Computed values

crystal	symmetry	case	theory	result
YCoGa5	P4/mmm	Sr_Y, 1 in 4	DFT (PBE)	density of electronic states g(E) within roughly 0.4 eV on either side of the Fermi level 0.350 states/eV per atom
MoVSe4	P-6m2	Cr_Mo, 1 in 4	PBE+D3(BJ)	density of electronic states g(E) within roughly 0.4 eV on either side of the Fermi level 0.303 states/eV per atom; spin polarization P close to the Fermi level -18.90 %; total spin moment ms of the cell 3.409 μB; highest spin magnetic moment among all atomic sites 0.832 μB